Computed values

* ZrTa₂TiB₄ (space group Pmm2): LDA DOS within ~0.2 eV of EF 0.389 states/eV per atom
* Ni₃AgN (space group Pm3̄m), +3% biaxial strain in the (001) plane: r²SCAN DOS within ~0.2 eV of EF 0.703 states/eV per atom, spin polarization ratio near the Fermi energy -54.49 %, largest atomic spin magnetic moment 0.454 Bohr magnetons, ΔE vs. the undeformed cell 18.38 meV per atom, average in-plane stress (tensile positive) 8.485 GPa
* SrLa₂Hg₃ (space group P4/mmm), +1.5% shear strain between [100] and [001]: r²SCAN DOS within ~0.2 eV of EF 0.919 states/eV per atom, ΔE vs. the undeformed cell 0.449 meV per atom, σ_shear 0.331 GPa
* YScRhNi (space group F4̄3m): LDA DOS within ~0.2 eV of EF 0.569 states/eV per atom, average Fermi velocity 5.694 10⁵ m/s